Calculated properties

* Si migration via O-Si⁴⁺-O at the Si(110)/SiO2 interface (model D, around site 28, Si-O-Si angles 158° and 135°): hybrid DFT (HSE06) ΔE_f referenced to the same atom in the Si crystal 4.59 eV, total-energy change for the migration step -0.900 eV, hopping barrier 0.81 eV